DFT results

* Y6Ni16Si7 (Fm-3m): PBEsol+DMFT at 600 K with a fixed double counting magnetic-ion PDOS normalized to the total DOS at the poorer DMFT gap edge (0 when the gap is absent or determined by a wide band) 0.0 %